Relaxed structures from a DFT study of O on Se's site in MgZn7Se8 (F-43m)

They can include metastable forms and reference structures, such as a clean host or a free molecule. Learned potentials proposed many of the starting structures, and made any amorphous part.

A periodic cell (Mg4OSe31Zn28), relaxed in r2SCAN:
64
Lattice="0 11.4043 0 -11.4043 0 0 0 0 11.4043" pbc="T T T"
Zn -11.397 5.678 0.003
Mg -5.719 5.674 0.018
Zn -2.806 8.587 0.006
Zn -5.709 11.402 0.002
Zn -8.739 2.649 0.237
Mg -11.104 0.289 0.283
O -9.948 1.446 1.444
Se -4.262 1.421 1.423
Se -7.217 4.177 1.45
Se -1.341 4.193 1.433
Se -9.972 7.126 1.423
Se -7.197 10.05 1.429
Se -1.357 10.033 1.401
Se -4.225 7.167 1.454
Zn -8.742 0.231 2.654
Zn -11.158 2.636 2.653
Zn -5.701 2.844 2.848
Zn -8.554 5.687 2.849
Zn -2.807 5.67 2.837
Zn -5.724 8.584 2.837
Zn -0.004 8.575 2.833
Zn -2.816 11.384 2.832
Se -1.345 1.429 4.196
Se -7.219 1.451 4.177
Se -9.947 4.169 4.176
Se -1.438 7.158 4.233
Se -9.964 10.047 4.192
Se -4.235 9.954 4.233
Se -4.261 4.266 4.265
Se -7.129 7.13 4.264
Mg -5.718 0.019 5.672
Zn -8.552 2.841 5.699
Zn -2.807 2.836 5.677
Mg -11.374 5.674 5.671
Zn -5.699 5.696 5.701
Zn -2.845 8.549 5.697
Zn -8.557 8.585 5.676
Zn -11.396 11.398 5.684
Se -9.972 1.418 7.13
Se -7.127 4.264 7.133
Se -4.269 7.125 7.127
Se -1.41 9.981 7.125
Se -4.227 1.452 7.169
Se -1.432 4.235 7.157
Se -9.939 7.165 7.169
Se -7.157 9.961 7.157
Zn -2.806 0.003 8.59
Zn -5.722 2.833 8.593
Zn -0.005 2.827 8.578
Zn -8.56 5.667 8.593
Zn -2.843 5.688 8.555
Zn -11.39 8.583 8.591
Zn -5.705 8.551 8.555
Zn -8.565 11.385 8.58
Se -7.197 1.426 10.049
Se -1.364 1.406 10.033
Se -4.234 4.23 9.961
Se -1.411 7.123 9.983
Se -7.162 7.158 9.959
Se -9.987 10.026 10.034
Se -4.268 9.983 9.982
Se -9.965 4.192 10.051
Zn -2.816 2.829 11.397
Zn -8.565 8.572 11.396

A periodic cell (Mg4OSe31Zn28, charge +2), relaxed in r2SCAN with forces of up to 0.11 eV/Å left:
64
Lattice="0 11.4043 0 -11.4043 0 0 0 0 11.4043" pbc="T T T"
Zn -11.393 5.709 0.035
Mg -5.685 5.709 0
Mg -11.355 0.108 0.379
Se -6.986 9.9 1.35
Se -1.681 9.953 1.338
Se -4.26 1.458 1.381
Se -1.312 4.178 1.438
Se -9.979 7.169 1.437
Se -7.179 4.246 1.478
Se -4.175 7.073 1.473
O -10.744 0.794 2.155
Zn -0.169 8.622 2.609
Zn -5.596 2.899 2.807
Zn -5.602 8.466 2.85
Zn -2.972 11.368 2.848
Zn -0.093 2.591 2.91
Zn -8.659 5.66 2.853
Zn -2.706 5.67 2.862
Zn -8.014 11.26 2.969
Se -10.354 10.88 3.411
Se -9.966 4.076 4.166
Se -7.147 7.085 4.231
Se -1.35 7.228 4.218
Se -7.017 1.535 4.273
Se -1.691 1.466 4.331
Se -4.243 4.34 4.259
Se -4.261 9.888 4.281
Mg -11.35 5.652 5.629
Zn -0.165 0.2 5.687
Zn -8.534 2.854 5.723
Zn -5.674 5.698 5.693
Zn -2.807 8.525 5.714
Mg -5.609 0.013 5.76
Zn -2.95 2.955 5.801
Zn -8.196 8.169 6.064
Se -9.974 1.411 7.09
Se -7.108 4.281 7.12
Se -4.255 7.121 7.118
Se -1.335 9.975 7.094
Se -1.419 4.264 7.153
Se -9.983 7.146 7.208
Se -7.182 9.989 7.168
Se -4.188 1.458 7.255
Zn -0.005 2.819 8.528
Zn -2.818 5.699 8.546
Zn -5.671 8.562 8.524
Zn -2.71 0.004 8.591
Zn -5.672 2.864 8.556
Zn -8.533 5.689 8.555
Zn -8.651 11.377 8.585
Zn -11.378 8.629 8.66
Se -7.114 1.378 9.944
Se -4.219 4.253 9.944
Se -7.141 7.172 9.918
Se -4.248 9.986 9.9
Se -1.321 1.443 10.04
Se -9.989 4.281 9.963
Se -1.398 7.114 9.976
Se -9.978 10.046 10.113
Zn -8.214 3.156 11.056
Zn -2.943 8.47 11.303
Zn -5.605 0.012 11.362
Zn -2.802 2.866 11.368
Zn -8.552 8.526 11.372

A periodic cell (Mg4OSe31Zn28), relaxed in r2SCAN:
64
Lattice="0 11.4043 0 -11.4043 0 0 0 0 11.4043" pbc="T T T"
Zn -8.556 2.848 0
Se -4.275 1.425 1.424
Se -1.436 4.284 1.424
Se -9.978 7.128 1.424
Se -7.12 9.967 1.423
Se -9.951 1.453 1.454
Se -7.153 4.251 1.457
Se -4.247 7.157 1.458
Se -1.465 9.938 1.456
Zn -0.005 2.846 2.852
Zn -5.695 2.879 2.881
Zn -8.525 5.708 2.881
Zn -2.857 5.703 2.869
Zn -5.7 8.546 2.869
Zn -0.041 8.537 2.887
Zn -8.558 11.398 2.852
Zn -2.867 11.362 2.888
Se -7.157 1.459 4.247
Se -9.944 4.247 4.247
Se -1.437 1.423 4.284
Se -4.283 4.342 4.343
Se -7.061 7.119 4.343
Se -1.535 7.164 4.32
Se -4.239 9.868 4.321
Se -9.98 9.966 4.284
Zn -8.525 2.878 5.711
Zn -2.855 2.866 5.709
Mg -0.006 5.704 5.698
Zn -8.537 8.549 5.71
Mg -5.7 11.398 5.697
Zn -0.035 11.368 5.713
Zn -5.494 5.909 5.913
Zn -3.073 8.33 5.919
Se -9.978 1.425 7.128
Se -7.06 4.342 7.12
O -4.277 7.126 7.124
Se -1.498 9.905 7.123
Se -4.246 1.458 7.159
Se -1.528 4.324 7.161
Se -9.945 7.157 7.159
Se -7.079 9.875 7.161
Zn -3.07 5.912 8.336
Zn -5.491 8.334 8.335
Zn -0.04 2.884 8.538
Zn -8.519 11.363 8.538
Zn -2.86 11.387 8.55
Zn -5.701 2.862 8.554
Zn -8.538 5.703 8.553
Zn -0.016 8.543 8.55
Se -1.471 1.46 9.934
Se -4.237 4.318 9.871
Se -1.497 7.12 9.906
Se -7.084 7.167 9.871
Se -9.943 9.933 9.934
Se -4.283 9.906 9.906
Se -7.121 1.422 9.967
Se -9.981 4.283 9.966
Zn -2.867 2.883 11.369
Mg -5.701 5.702 11.393
Zn -0.035 5.709 11.374
Zn -8.52 8.537 11.368
Zn -2.858 8.546 11.391
Zn -5.695 11.368 11.373
Mg -0.004 11.399 11.394

A periodic cell (Mg4OSe31Zn28, charge +2), relaxed in r2SCAN with forces of up to 0.10 eV/Å left:
64
Lattice="0 11.4043 0 -11.4043 0 0 0 0 11.4043" pbc="T T T"
Zn -8.483 2.823 0.033
Zn -2.846 8.575 0.027
Zn -11.306 5.691 0.074
Zn -8.637 8.646 0.077
Zn -2.542 2.521 0.374
Se -7.033 4.242 1.416
Se -4.221 7.133 1.431
Se -7.095 9.984 1.427
Se -4.314 1.399 1.469
Se -9.913 1.453 1.453
Se -1.444 4.319 1.466
Se -9.926 7.121 1.498
Se -1.436 9.959 1.453
Zn -11.377 2.834 2.837
Zn -5.692 8.513 2.824
Zn -11.375 8.557 2.842
Zn -8.524 11.394 2.849
Zn -8.426 5.684 2.855
Zn -2.951 5.682 2.92
Zn -2.828 11.399 2.86
Zn -5.679 2.904 2.953
Se -7.133 1.435 4.249
Se -9.91 4.238 4.158
Se -1.443 7.128 4.226
Se -4.252 9.95 4.233
Se -1.408 1.429 4.271
Se -7.048 7.131 4.341
Se -9.97 9.988 4.273
Se -4.309 4.347 4.446
Zn -2.481 8.9 5.388
Zn -8.658 2.752 5.602
Mg -11.292 5.721 5.649
Zn -11.376 0.013 5.707
Mg -5.665 0.02 5.747
Zn -2.826 2.843 5.696
Zn -8.523 8.587 5.683
Zn -5.816 5.716 5.944
Se -7.399 4.243 7.058
Se -1.274 4.168 7.095
Se -9.928 7.202 7.139
Se -9.924 1.343 7.15
Se -4.22 1.521 7.199
Se -7.047 9.854 7.168
Se -1.412 10.021 7.182
O -5.101 6.512 7.712
Zn -5.869 2.903 8.323
Zn -11.301 8.602 8.54
Zn -11.299 2.769 8.581
Zn -8.691 5.677 8.587
Zn -5.817 8.266 8.559
Zn -8.403 11.376 8.551
Zn -2.959 11.359 8.593
Zn -2.26 5.602 8.655
Se -4.616 5.206 8.937
Se -1.515 1.466 9.922
Se -4.313 9.814 9.905
Se -9.902 10.026 9.928
Se -7.012 1.478 9.967
Se -9.99 4.213 10.046
Se -7.391 7.168 10.014
Se -1.271 7.203 10.053
Mg -5.751 5.83 11.316
Zn -5.664 11.327 11.344
Mg -11.389 0.023 11.385

A periodic cell (Mg4OSe31Zn28, charge -2), relaxed in r2SCAN:
64
Lattice="0 11.4043 0 -11.4043 0 0 0 0 11.4043" pbc="T T T"
Se -4.283 1.418 1.421
Se -7.165 4.238 1.449
Se -1.436 4.272 1.418
Se -9.986 7.12 1.421
Se -7.132 9.968 1.418
Se -9.957 1.447 1.452
Se -4.256 7.147 1.459
Se -1.476 9.927 1.452
Zn -0.027 2.834 2.856
Zn -5.679 2.877 2.864
Zn -8.528 5.725 2.864
Zn -2.867 5.677 2.877
Zn -5.727 8.536 2.876
Zn -0.034 8.524 2.869
Zn -8.569 11.377 2.856
Zn -2.879 11.369 2.869
Se -7.169 1.457 4.232
Se -9.945 4.233 4.232
Se -1.447 1.412 4.286
Se -4.309 4.32 4.328
Se -7.085 7.094 4.327
Se -1.52 7.164 4.283
Se -4.241 9.884 4.282
Se -9.99 9.955 4.286
Zn -8.54 2.862 5.728
Zn -2.872 2.873 5.7
Mg -0.02 5.688 5.691
Zn -8.53 8.53 5.7
Mg -5.715 11.382 5.692
Zn -0.032 11.37 5.721
Zn -5.45 5.954 5.936
Zn -3.096 8.309 5.93
Se -9.986 1.417 7.126
Se -7.081 4.321 7.1
O -4.266 7.138 7.101
Se -1.48 9.924 7.118
Se -4.258 1.452 7.161
Se -1.524 4.291 7.163
Se -9.952 7.145 7.161
Se -7.113 9.879 7.164
Zn -3.089 5.952 8.276
Zn -5.452 8.315 8.274
Zn -0.034 2.88 8.511
Zn -8.524 11.368 8.511
Zn -5.72 2.879 8.557
Zn -8.525 5.683 8.557
Zn -0.038 8.53 8.558
Zn -2.872 11.366 8.559
Se -1.474 1.458 9.925
Se -4.224 4.294 9.88
Se -1.494 7.097 9.924
Se -7.111 7.18 9.879
Se -9.946 9.928 9.925
Se -4.306 9.909 9.924
Se -7.129 1.412 9.967
Se -9.992 4.274 9.967
Zn -8.559 2.844 11.382
Zn -2.884 2.865 11.374
Mg -5.712 5.693 11.368
Zn -0.032 5.722 11.372
Zn -8.538 8.519 11.375
Zn -2.867 8.536 11.373
Zn -5.681 11.371 11.371
Mg -0.015 11.388 11.385

A periodic cell (Mg4OSe31Zn28, charge -1, atomic moments summing to 0.6 μB), relaxed in r2SCAN with forces of up to 0.12 eV/Å left:
64
Lattice="0 11.4043 0 -11.4043 0 0 0 0 11.4043" pbc="T T T"
Se -4.279 1.421 1.428
Se -1.434 4.281 1.421
Se -9.982 7.124 1.428
Se -7.122 9.969 1.421
Se -9.952 1.451 1.456
Se -7.153 4.251 1.456
Se -4.25 7.154 1.46
Se -1.466 9.938 1.457
Zn -0.011 2.846 2.856
Zn -5.683 2.882 2.878
Zn -8.521 5.72 2.878
Zn -2.857 5.696 2.874
Zn -5.708 8.546 2.875
Zn -0.039 8.532 2.884
Zn -8.558 11.392 2.856
Zn -2.871 11.364 2.884
Se -7.158 1.461 4.245
Se -9.942 4.245 4.245
Se -1.44 1.419 4.286
Se -4.289 4.335 4.34
Se -7.069 7.114 4.34
Se -1.527 7.165 4.312
Se -4.238 9.876 4.312
Se -9.984 9.964 4.286
Zn -8.532 2.872 5.722
Zn -2.856 2.87 5.709
Mg -0.009 5.699 5.697
Zn -8.534 8.548 5.709
Mg -5.705 11.395 5.698
Zn -0.034 11.369 5.719
Zn -5.469 5.935 5.925
Zn -3.083 8.32 5.929
Se -9.983 1.42 7.131
Se -7.066 4.337 7.11
O -4.269 7.134 7.115
Se -1.49 9.913 7.123
Se -4.249 1.455 7.162
Se -1.524 4.316 7.165
Se -9.948 7.154 7.162
Se -7.087 9.879 7.165
Zn -3.078 5.936 8.309
Zn -5.467 8.325 8.308
Zn -0.037 2.887 8.526
Zn -8.516 11.366 8.526
Zn -5.705 2.874 8.558
Zn -8.528 5.698 8.558
Zn -0.022 8.544 8.558
Zn -2.86 11.381 8.558
Se -1.468 1.464 9.936
Se -4.227 4.314 9.876
Se -1.495 7.114 9.914
Se -7.089 7.177 9.876
Se -9.94 9.935 9.936
Se -4.289 9.908 9.914
Se -7.122 1.421 9.968
Se -9.983 4.282 9.968
Zn -8.553 2.85 11.401
Zn -2.878 2.878 11.375
Mg -5.703 5.7 11.383
Zn -0.032 5.72 11.371
Zn -8.525 8.526 11.375
Zn -2.857 8.545 11.387
Zn -5.683 11.37 11.371
Mg -0.006 11.397 11.393

A periodic cell (Mg8OSe63Zn56), relaxed in r2SCAN:
128
Lattice="-11.4043 0 11.4043 0 11.4043 11.4043 -11.4043 11.4043 0" pbc="T T T"
Zn -11.415 8.577 2.837
Zn -14.231 11.396 2.837
Se -9.974 10.05 4.198
Se -12.755 12.833 4.198
Se -4.272 4.265 4.267
Se -7.137 7.13 4.268
Mg -11.401 5.704 5.706
Zn -5.707 5.698 5.698
Zn -14.253 8.555 5.698
Zn -8.56 8.592 5.664
Zn -2.853 8.552 5.701
Mg -17.102 11.403 5.706
Zn -11.408 11.401 5.684
Zn -14.218 14.249 5.663
Se -7.138 4.265 7.132
Se -4.28 7.124 7.125
Se -12.827 9.978 7.124
Se -9.979 12.828 7.12
Se -9.928 7.161 7.161
Se -7.163 9.949 7.153
Se -15.647 12.879 7.161
Se -12.86 15.645 7.154
Zn -11.4 8.549 8.549
Zn -14.26 11.409 8.549
Zn -8.554 11.406 8.55
Zn -11.405 14.255 8.55
Zn -11.415 2.838 8.578
Zn -14.252 5.698 8.557
Zn -8.56 5.665 8.591
Zn -2.853 5.703 8.55
Zn -17.112 8.556 8.556
Zn -5.704 8.553 8.551
Zn -19.971 11.396 8.576
Zn -17.145 14.248 8.59
Se -9.943 9.942 9.942
Se -12.864 12.862 9.944
Se -15.654 15.644 9.948
Se -12.826 7.122 9.983
Se -7.162 7.152 9.951
Se -15.684 9.98 9.982
Se -4.27 9.979 9.979
Se -7.128 12.828 9.977
Se -9.979 15.678 9.976
Se -12.829 18.538 9.979
Se -9.973 4.196 10.052
Se -18.61 12.833 10.052
Zn -14.23 2.838 11.396
Mg -17.102 5.703 11.407
Zn -11.407 5.682 11.403
Zn -14.26 8.549 11.409
Zn -19.971 8.577 11.394
Zn -8.554 8.551 11.404
Zn -17.123 11.403 11.402
Mg -11.404 11.401 11.403
Zn -5.699 11.405 11.404
Zn -14.258 14.255 11.404
Zn -8.554 14.256 11.403
Mg -17.136 17.073 11.417
Zn -11.405 17.111 11.403
Zn -14.21 20.005 11.41
Zn -20.157 14.057 11.637
Mg -22.519 11.688 11.691
Se -12.755 4.194 12.838
Se -9.979 7.12 12.829
Se -7.128 9.976 12.83
Se -18.61 10.051 12.834
Se -15.687 12.829 12.83
Se -4.269 12.826 12.828
Se -12.832 15.678 12.829
Se -9.981 18.539 12.826
Se -15.64 18.572 12.845
Se -12.774 21.438 12.825
Se -15.647 7.16 12.881
Se -12.865 9.942 12.864
O -21.358 12.852 12.852
Se -9.946 12.862 12.862
Se -18.636 15.577 12.857
Se -7.163 15.645 12.862
Zn -20.153 11.635 14.059
Zn -22.571 14.051 14.053
Zn -14.217 5.665 14.249
Zn -17.145 8.591 14.248
Zn -5.703 14.249 14.248
Zn -14.256 17.115 14.25
Zn -8.561 17.108 14.247
Zn -11.405 8.551 14.254
Zn -5.696 8.553 14.25
Zn -14.257 11.406 14.253
Zn -8.553 11.405 14.255
Zn -17.114 14.261 14.259
Zn -11.405 14.256 14.254
Zn -19.955 17.1 14.258
Se -12.857 7.152 15.647
Se -15.654 9.949 15.644
Se -18.633 12.856 15.578
Se -7.16 12.859 15.648
Se -21.355 15.576 15.576
Se -9.946 15.646 15.646
Se -12.856 18.572 15.641
Se -15.638 21.354 15.64
Se -9.978 9.974 15.679
Se -12.831 12.828 15.68
Se -15.681 15.677 15.68
Se -18.534 18.529 15.68
Zn -8.559 8.554 17.114
Mg -17.136 11.416 17.075
Zn -11.405 11.404 17.11
Zn -8.561 14.248 17.105
Zn -19.955 14.26 17.098
Zn -14.255 14.251 17.114
Mg -22.794 17.072 17.074
Zn -17.106 17.107 17.109
Se -12.83 9.977 18.539
Se -9.982 12.826 18.539
Se -18.535 15.676 18.533
Se -15.678 18.532 18.536
Se -15.639 12.843 18.573
Se -12.857 15.639 18.574
Se -21.368 18.572 18.572
Se -18.572 21.354 18.574
Zn -14.209 11.411 20.004
Zn -17.098 14.25 19.957
Zn -19.964 17.115 19.958
Zn -22.802 20.004 20.002
Se -12.771 12.822 21.442
Se -15.639 15.639 21.356
Se -18.571 18.571 21.357
Se -21.387 21.439 21.438

A periodic cell (Mg4OSe31Zn28), relaxed in HSE06:
64
Lattice="0 11.4043 0 -11.4043 0 0 0 0 11.4043" pbc="T T T"
Zn -11.397 5.678 0.003
Mg -5.719 5.674 0.018
Zn -2.806 8.587 0.006
Zn -5.709 11.402 0.002
Zn -8.739 2.649 0.237
Mg -11.104 0.289 0.283
O -9.948 1.446 1.444
Se -4.262 1.421 1.423
Se -7.217 4.177 1.45
Se -1.341 4.193 1.433
Se -9.972 7.126 1.423
Se -7.197 10.05 1.429
Se -1.357 10.033 1.401
Se -4.225 7.167 1.454
Zn -8.742 0.231 2.654
Zn -11.158 2.636 2.653
Zn -5.701 2.844 2.848
Zn -8.554 5.687 2.849
Zn -2.807 5.67 2.837
Zn -5.724 8.584 2.837
Zn -0.004 8.575 2.833
Zn -2.816 11.384 2.832
Se -1.345 1.429 4.196
Se -7.219 1.451 4.177
Se -9.947 4.169 4.176
Se -1.438 7.158 4.233
Se -9.964 10.047 4.192
Se -4.235 9.954 4.233
Se -4.261 4.266 4.265
Se -7.129 7.13 4.264
Mg -5.718 0.019 5.672
Zn -8.552 2.841 5.699
Zn -2.807 2.836 5.677
Mg -11.374 5.674 5.671
Zn -5.699 5.696 5.701
Zn -2.845 8.549 5.697
Zn -8.557 8.585 5.676
Zn -11.396 11.398 5.684
Se -9.972 1.418 7.13
Se -7.127 4.264 7.133
Se -4.269 7.125 7.127
Se -1.41 9.981 7.125
Se -4.227 1.452 7.169
Se -1.432 4.235 7.157
Se -9.939 7.165 7.169
Se -7.157 9.961 7.157
Zn -2.806 0.003 8.59
Zn -5.722 2.833 8.593
Zn -0.005 2.827 8.578
Zn -8.56 5.667 8.593
Zn -2.843 5.688 8.555
Zn -11.39 8.583 8.591
Zn -5.705 8.551 8.555
Zn -8.565 11.385 8.58
Se -7.197 1.426 10.049
Se -1.364 1.406 10.033
Se -4.234 4.23 9.961
Se -1.411 7.123 9.983
Se -7.162 7.158 9.959
Se -9.987 10.026 10.034
Se -4.268 9.983 9.982
Se -9.965 4.192 10.051
Zn -2.816 2.829 11.397
Zn -8.565 8.572 11.396

A periodic cell (Mg4OSe31Zn28, charge +2), relaxed in HSE06:
64
Lattice="0 11.4043 0 -11.4043 0 0 0 0 11.4043" pbc="T T T"
Zn -11.396 5.708 0.041
Mg -5.684 5.708 0.001
Mg -11.356 0.103 0.378
Se -6.977 9.898 1.344
Se -1.676 9.959 1.341
Se -4.254 1.458 1.38
Se -1.317 4.177 1.439
Se -9.973 7.172 1.434
Se -7.168 4.25 1.479
Se -4.18 7.074 1.468
O -10.734 0.793 2.149
Zn -0.162 8.617 2.611
Zn -5.593 2.897 2.811
Zn -0.088 2.587 2.901
Zn -8.661 5.655 2.851
Zn -2.705 5.678 2.857
Zn -5.606 8.469 2.85
Zn -2.98 11.361 2.851
Zn -7.998 11.259 2.972
Se -10.355 10.898 3.391
Se -9.977 4.079 4.165
Se -7.149 7.081 4.225
Se -1.341 7.223 4.225
Se -7.009 1.531 4.287
Se -1.685 1.455 4.325
Se -4.241 4.343 4.257
Se -4.269 9.888 4.291
Mg -11.353 5.643 5.632
Zn -0.152 0.203 5.692
Zn -8.541 2.855 5.716
Zn -5.675 5.7 5.694
Zn -2.799 8.532 5.713
Mg -5.601 0.016 5.766
Zn -2.944 2.952 5.794
Zn -8.207 8.178 6.055
Se -9.969 1.415 7.095
Se -7.109 4.277 7.121
Se -4.256 7.132 7.114
Se -1.335 9.982 7.09
Se -1.419 4.266 7.161
Se -9.999 7.144 7.2
Se -7.177 9.999 7.167
Se -4.18 1.45 7.253
Zn -0.007 2.816 8.536
Zn -2.832 5.702 8.548
Zn -5.678 8.562 8.53
Zn -2.707 -0.001 8.599
Zn -5.669 2.856 8.554
Zn -8.542 5.693 8.551
Zn -8.654 11.375 8.589
Zn -11.388 8.63 8.654
Se -7.114 1.375 9.943
Se -4.228 4.251 9.949
Se -7.142 7.163 9.925
Se -4.251 9.984 9.903
Se -1.318 1.429 10.048
Se -9.995 4.287 9.961
Se -1.397 7.107 9.974
Se -9.996 10.047 10.115
Zn -8.219 3.154 11.064
Zn -2.936 8.472 11.304
Zn -5.602 0.013 11.36
Zn -2.799 2.864 11.362
Zn -8.551 8.536 11.368

A periodic cell (Mg4OSe31Zn28, charge +2), relaxed in DD-RSH-CAM:
64
Lattice="0 11.4043 0 -11.4043 0 0 0 0 11.4043" pbc="T T T"
Zn -11.396 5.709 0.044
Mg -5.686 5.71 0.001
Mg -11.357 0.099 0.393
Se -6.97 9.896 1.339
Se -1.677 9.961 1.338
Se -4.257 1.46 1.379
Se -1.309 4.169 1.44
Se -9.973 7.174 1.439
Se -7.161 4.259 1.479
Se -4.18 7.061 1.462
O -10.731 0.781 2.142
Zn -0.152 8.627 2.621
Zn -5.59 2.903 2.814
Zn -5.603 8.464 2.846
Zn -0.075 2.57 2.889
Zn -8.663 5.651 2.852
Zn -2.692 5.677 2.857
Zn -2.985 11.36 2.853
Zn -7.99 11.264 2.972
Se -10.359 10.911 3.368
Se -9.987 4.078 4.169
Se -7.159 7.088 4.217
Se -1.327 7.221 4.233
Se -6.994 1.53 4.302
Se -1.688 1.456 4.32
Se -4.239 4.352 4.258
Se -4.281 9.891 4.301
Mg -11.354 5.639 5.631
Zn -0.14 0.195 5.673
Zn -8.539 2.855 5.716
Zn -5.682 5.706 5.689
Zn -2.797 8.532 5.714
Mg -5.596 0.02 5.773
Zn -2.945 2.955 5.795
Zn -8.226 8.194 6.043
Se -9.969 1.411 7.091
Se -7.112 4.281 7.122
Se -4.261 7.133 7.112
Se -1.325 9.983 7.083
Se -1.411 4.271 7.157
Se -10.014 7.142 7.191
Se -7.182 10.014 7.155
Se -4.179 1.443 7.256
Zn -0.007 2.812 8.537
Zn -2.836 5.703 8.546
Zn -5.686 8.566 8.523
Zn -5.674 2.852 8.555
Zn -8.553 5.694 8.55
Zn -8.66 11.375 8.593
Zn -2.693 11.402 8.602
Zn -11.387 8.634 8.659
Se -7.12 1.37 9.949
Se -7.14 7.156 9.928
Se -4.249 9.984 9.893
Se -10.001 4.282 9.966
Se -4.239 4.256 9.955
Se -1.396 7.104 9.974
Se -1.303 1.42 10.065
Se -10.005 10.057 10.134
Zn -8.232 3.142 11.081
Zn -2.94 8.469 11.3
Zn -5.597 0.012 11.355
Zn -2.799 2.866 11.361
Zn -8.548 8.536 11.37

A periodic cell (Mg4OSe31Zn28), relaxed in DD-RSH-CAM with forces of up to 0.17 eV/Å left:
64
Lattice="0 11.4043 0 -11.4043 0 0 0 0 11.4043" pbc="T T T"
Zn -11.397 5.676 0.003
Mg -5.722 5.671 0.02
Zn -2.799 8.592 0.011
Zn -5.713 11.401 0.002
Zn -8.756 2.637 0.24
Mg -11.099 0.293 0.287
O -9.956 1.438 1.439
Se -4.268 1.419 1.424
Se -7.218 4.173 1.437
Se -1.337 4.187 1.441
Se -9.973 7.124 1.423
Se -4.234 7.158 1.447
Se -1.343 10.049 1.401
Se -7.202 10.054 1.439
Zn -8.756 0.231 2.64
Zn -11.155 2.63 2.639
Zn -5.7 2.844 2.848
Zn -8.551 5.689 2.848
Zn -2.805 5.665 2.834
Zn -5.727 8.586 2.835
Zn 0 8.578 2.834
Zn -2.815 11.391 2.834
Se -7.222 1.437 4.174
Se -1.335 1.436 4.189
Se -9.955 4.168 4.175
Se -1.428 7.15 4.239
Se -4.244 9.964 4.239
Se -9.954 10.056 4.191
Se -4.26 4.266 4.268
Se -7.129 7.131 4.267
Mg -5.721 0.023 5.667
Zn -8.55 2.841 5.7
Zn -2.802 2.832 5.67
Mg -11.37 5.671 5.666
Zn -5.699 5.694 5.701
Zn -2.845 8.548 5.696
Zn -8.561 8.588 5.672
Zn -11.398 11.398 5.683
Se -9.974 1.417 7.128
Se -1.424 4.241 7.148
Se -7.128 4.264 7.136
Se -4.27 7.123 7.127
Se -7.152 9.968 7.146
Se -1.412 9.979 7.126
Se -4.234 1.447 7.158
Se -9.946 7.156 7.158
Zn -2.803 0.006 8.595
Zn -5.728 2.828 8.595
Zn 0 2.831 8.578
Zn -8.564 5.665 8.594
Zn -2.842 5.688 8.554
Zn -11.386 8.588 8.595
Zn -5.704 8.551 8.554
Zn -8.561 11.391 8.579
Se -1.348 1.403 10.047
Se -4.244 4.236 9.968
Se -7.156 7.149 9.968
Se -1.41 7.122 9.984
Se -9.988 10.043 10.046
Se -4.269 9.981 9.983
Se -7.205 1.436 10.06
Se -9.956 4.188 10.057
Zn -2.817 2.829 11.401
Zn -8.564 8.574 11.401
